First-principles data

[optB86b-vdW] AsBi3Hg2Sn2 (C2, monoclinic) (remark: doubtful: it includes the strain energy of another functional's geometry): mixing enthalpy with respect to I-42d HgSnAs2 and I-42d HgSnBi2 = -14.62 meV per atom